thermal ALD of Mo on Mo(111) from Mo(PhEt)2, then O2, then H2, doses: 10 Pa for 2 s then 100 Pa for 10 s then 100 Pa for 10 s, with 5 s purges, PhEt: ethylbenzene | a mean-field microkinetic model on r2SCAN+rVV10//rev-vdW-DF2 (worse than guessing on published processes) (remark: this model missed its lab check; the precursor already loosens a ligand as it lands; the model has no sink for the precursor's carbon, so any that stays limits growth; saturation is unsure, as dense layers rebuild the surface; no growth of Mo, with solid MoO2 favoured; that may be false, as this functional puts deposition too far uphill; the lack of growth may be false, as a ligand can't leave in the model) | net Mo GPC at 200 °C 0.00 atoms/nm²
thermal (non-plasma) ALD process for Mo5Si3 on Si-terminated Mo5Si3(110) with sequential bis(cyclopentadienyl)molybdenum dihydride and SiH3CH3 exposures, doses: 10 Pa for 2 s then 100 Pa for 10 s, with 5 s purges | a mean-field microkinetic model on optB88-vdW//rev-vdW-DF2 (worse than guessing on published processes) (remark: this model missed its lab check; the model has no sink for the precursor's carbon, so any that stays limits growth; no growth of Mo5Si3, with solid C favoured; that may be false, as this functional puts deposition too far uphill) | net Mo GPC at 100 °C 0.00 atoms/nm² | net Si GPC at 100 °C 0.00 atoms/nm² | net Mo GPC at 200 °C 0.00 atoms/nm² | net Si GPC at 200 °C 0.00 atoms/nm² | net Mo GPC at 300 °C 0.00 atoms/nm² | net Si GPC at 300 °C 0.00 atoms/nm²
thermal ALD of MoSi2 on Mo/Si-terminated tetragonal MoSi2(110) from Mo(C6H6)2, then SiH3CH3, doses: 10 Pa for 2 s then 100 Pa for 10 s, with 5 s purges | a mean-field microkinetic model on RPBE//rev-vdW-DF2 (worse than guessing on published processes) (remark: this model missed its lab check; the model has no sink for the precursor's carbon, so any that stays limits growth; no growth of MoSi2, with solid C favoured; that may be false, as this functional puts deposition too far uphill) | net Mo GPC at 100 °C 0.00 atoms/nm² | net Si GPC at 100 °C 0.00 atoms/nm² | net Mo GPC at 200 °C 0.00 atoms/nm² | net Si GPC at 200 °C 0.00 atoms/nm² | net Mo GPC at 300 °C 0.00 atoms/nm² | net Si GPC at 300 °C 0.00 atoms/nm²